Simulation summary

| crystal | space group | theory | remark | top zone-centre optical mode [cm-1] |
|---|---|---|---|---|
| rhombohedral Sb4Al3P6As | R3m, rhombohedral | PET-OMat-S (machine-learned potential) | without LO-TO splitting | 453 |